First-principles data

Si-Ge bond breaking by F⁻(aq) in SiGe modeled as a Si(SiH₃)₂(OH)-GeH₃ cluster, 3 additional explicit H₂O, etchant at 1 mol L⁻¹, associative reaction path; PBE0-D3(BJ)/SMD//B3LYP-D4 (remark: this method missed its lab check; rough, as its top isn't a saddle; a lower path may exist; ωB97M-V's barriers for Ge and SiGe are far above those from measured etch rates); effective activation Gibbs energy at 25 °C (maximum rise above the lowest preceding minimum, reactants included) 70.6 kJ/mol; log10(k_Eyring/s⁻¹) per bond at 25 °C with 1 mol/L etchant 0.4
Ta(NH)Br₃* → TaBr₃* + NH* on TaN(10-11) (ε phase, N-term.); harmonic transition-state theory on RPBE//rev-vdW-DF2 (remark: the saddle has no imaginary mode on a rigid slab; the barrier may be too low, as DFT didn't follow the whole path); log10 of the rate constant of the forward reaction in s⁻¹ at 200 °C 8.4; log10 of the rate constant of the forward reaction in s⁻¹ at 300 °C 9.2; log10 of the rate constant of the forward reaction in s⁻¹ at 400 °C 9.7; log10 of the backward rate constant in site⁻¹ s⁻¹ at 300 °C and unit coverages 7.4
clean (110) surface of tungsten, reaction [C2H6N]* + HfCp2Me2 → Me* + [C2H6N]Hf(C5H5)2Me (HfCp2Me2 = bis(cyclopentadienyl)dimethylhafnium) at a full inhibitor layer of bis(dimethylamino)dimethylsilane (bound by SiMe2(NMe2)2 → SiC4H12N* + C2H6N*; 1.3 per nm²), 1.48 nm² surface unit cell, gas-phase pressure of 10 Pa; transition-state theory on r²SCAN+rVV10 (remark: not checked against measurements; with estimated vibrations); Arrhenius activation energy of the reaction from the adsorbed state at 250 °C 1.85 eV; log₁₀ of the Arrhenius prefactor for the surface reaction starting from the adsorbed state, in s⁻¹, at 250 °C 10.0; lg(k/s⁻¹) for the reaction starting from the adsorbed state, 250 °C -7.9; lg(k_rev/s⁻¹), T = 250 °C -5.8; Arrhenius activation energy for desorption of the gaseous product at 250 °C 1.01 eV; log10 of the prefactor of desorption of the gaseous product in s⁻¹ at 250 °C 21.3
the reaction Ru(CH2CHCHCH2)(PhEt)(g) + 14/5 N2H4(g) → Ru(s) + 4/5 PhEt(g) + 28/5 HCN(g) + 34/5 H2(g), PhEt: ethylbenzene; r²SCAN+rVV10//rev-vdW-DF2 (remark: this method missed its lab check, putting depositions too far uphill); ZPE-uncorrected reaction energy (electronic energies only) 6.59 eV; free energy change of the reaction at 200 °C, 1 bar of each gas -1.60 eV; free energy change of the reaction at 300 °C, 1 bar of each gas -2.92 eV; free energy change of the reaction at 400 °C, 1 bar of each gas -4.27 eV
[LaF₄(OH)]²⁻ dianion in the aqueous phase, trigonal bipyramidal, spin multiplicity 1; ωB97M-V/SMD//B3LYP-D4 with no outer waters; HOMO energy level (E_HOMO) -9.801 eV; lowest virtual orbital energy εL (possibly a diffuse state) 0.695 eV; ΔG_solv (implicit solvent) -852.7 kJ/mol; μ about the COM 1.79 D
Sc/Mo co-substituted anatase TiO₂ with 2 Sc and 1 Mo on the Ti sublattice per 16 f.u., lowest-energy arrangement identified, zero stress, space group P-4m2, ideal anatase cell setting with a ≤ b; PBEsol (remark: not checked against measurements); length of lattice vector a 3.792 Å; b 3.792 Å; lattice parameter c 9.693 Å; volume per formula unit 34.84 Å³
aqueous-phase reaction SiH(SiH₃)₂-SiH₃ + HF in the presence of HCl (Si–Si cleavage, Si cluster model), adduct-free direct pathway, 1 M etchant as a preformed complex, 3 added explicit waters; ωB97M-V/SMD//B3LYP-D4 (remark: this method missed its lab check; the change with temperature is unreliable); effective activation Gibbs energy at 80 °C (maximum rise above the lowest preceding minimum, reactants included) 138.0 kJ/mol; log10 k (Eyring, per bond, k in s⁻¹, 80 °C, 1 M preassociated etchant) -7.5
amorphous In-Ga-Zn oxide (In:Ga:Zn = 2:1:1), O atom (bonded to 3 In and 1 Ga; 3.67 Å from the defect) at interstitial H (charge -1; as H on metal; nearest metals In at 1.8 Å, In at 1.9 Å, Ga at 2.8 Å, In at 3.4 Å and Ga at 3.5 Å); r2SCAN (remark: such values missed their lab check; a learned potential made the glass; usually not the lowest form at this charge); ¹⁷O quadrupolar coupling constant C_Q -3.55 MHz; electric field gradient asymmetry parameter 0.02
gaseous Co(tmeda)⁺, triplet, cation of: (tetramethylethylenediamine)cobalt; ωB97X-D3(BJ); center–ligand internuclear distance R(Co–N) 2.059 Å; θ_N-Co-N 92 °
gas-phase reaction Si(CH3)3(N(C(CH3)(NCH(CH3)2))(CH(CH3)2)) → Si(CH3)3(N(C(CH3)(NCHCH3))(CH(CH3)2)) + CH3; a collision-limit estimate on r²SCAN-D4//PBE0-D3(BJ) with Lindemann falloff (remark: not checked against measurements); log₁₀ kub (s⁻¹), upper bound at T = 300 °C and p(N₂) = 100 Pa -4.5
gas-phase abstraction Si(CH3)3(N(CH3)2) + H → Si(CH2)(CH3)2(N(CH3)2) + H2; r²SCAN-D4//ωB97X-D3(BJ); heat of reaction ΔH at 298 K -25.5 kJ/mol
gaseous RhI, name: rhodium monoiodide; CCSD(T)//ωB97X-D3(BJ) (remark: not checked against measurements; includes a large, rough spin-orbit shift); IE_v 8.26 eV
a-InGaZnO (In:Ga:Zn = 1:1:2), O atom (bonded to 2 Ga and 1 Zn; 4.00 Å from the defect) at an O vacancy (charge +2; the missing O was bonded to 2 In and 2 Zn; nearest metals Zn at 1.7 Å, In at 2.6 Å, Ga at 3.0 Å, Zn at 3.1 Å and Zn at 3.2 Å); r2SCAN (remark: not checked against measurements; a learned potential made the glass; includes a lasting rearrangement of the glass; without the cell's charged background, about 0.2 eV higher per unit of positive charge; with the core hole its sign may differ); O 1s binding energy shift in the initial-state approximation, relative to the O mean in the pristine film 0.12 eV; change in the atom's initial-state O 1s binding energy on introducing the defect 0.22 eV
amorphous InGaZnO4, O atom (bonded to 1 In and 2 Ga; 3.43 Å from the defect) at an O vacancy holding one H (charge +1; as H on metal; the missing O was bonded to 1 In and 2 Ga; nearest metals Ga at 1.9 Å, Ga at 2.1 Å, In at 2.3 Å, Zn at 2.8 Å and Zn at 3.1 Å); r2SCAN (remark: such values missed their lab check; a learned potential made the glass; includes a lasting rearrangement of the glass); ¹⁷O quadrupolar coupling constant C_Q 5.41 MHz; electric field gradient asymmetry parameter 0.24
one germanium atom incorporated on the platinum sublattice of PtSi at 1.0 Å below the silicon-terminated (011) face, unit cell with b < a < c, Ge leaves the site during geometry optimization; rev-vdW-DF2; height h of Ge above the top atoms of the bare surface 0.41 Å; Ge offset from the lattice site 1.63 Å; shortest Ge–Pt distance 2.64 Å; shortest Ge–Si distance 2.74 Å; net charge on germanium (Bader partitioning) 0.35 e; max. host atom displacement 0.54 Å
Al(CH₃CH(CH₂)CH₃)3Cl* + Ta(CH₃)₃Cl* → Al(CH₃CH(CH₂)CH₃)2Cl* + Ta(CH₃CH(CH₂)CH₃)(CH₃)₃Cl* on the Al-terminated Al₃Ta(110) surface; RPBE//rev-vdW-DF2; Ea relative to separately adsorbed reactants 2.93 eV